Computed values

GGA-PBEsol gives MgAsSe2Br (C2/m) (remark: doubtful) a static dielectric constant κ of 25.5.